Calculated properties

1. Sc2C in R-3m: DFT-r2SCAN modulus of rigidity (G) 50 GPa, Young's modulus 126 GPa
2. monoclinic KSbSe2 in C2/c: DFT-r2SCAN modulus of rigidity (G) 8 GPa, Young's modulus 21 GPa
3. orthorhombic HoCuO3 in Pnma: r2SCAN+U modulus of rigidity (G) 88 GPa, Young's modulus 229 GPa
4. trigonal Ca10Sc2N7 in P-3m1: DFT-PBEsol modulus of rigidity (G) 19 GPa, Young's modulus 50 GPa
5. tetragonal CuBe2GaTe4 in I-42m: DFT-r2SCAN modulus of rigidity (G) 34 GPa, Young's modulus 86 GPa
6. LaO(O2) in Cmcm: r2SCAN+rVV10 modulus of rigidity (G) 44 GPa, Young's modulus 116 GPa
7. trigonal Bi2Ge2Te5 in P-3m1: DFT-r2SCAN modulus of rigidity (G) 13 GPa, Young's modulus 32 GPa
8. hexagonal YMgGa in P63/mmc: DFT-r2SCAN modulus of rigidity (G) 45 GPa, Young's modulus 109 GPa
9. nevskite (BiSe) in P-3m1: r2SCAN+rVV10 modulus of rigidity (G) 19 GPa, Young's modulus 47 GPa
10. tetragonal Li2Au2SnSb in P-4m2: DFT-PBEsol modulus of rigidity (G) 17 GPa, Young's modulus 48 GPa
11. Na2MgTe2 in Ibam: r2SCAN+rVV10 modulus of rigidity (G) 9.8 GPa, Young's modulus 25.6 GPa
12. orthorhombic SrSc2S4 in Pnma: r2SCAN+rVV10 modulus of rigidity (G) 44 GPa, Young's modulus 112 GPa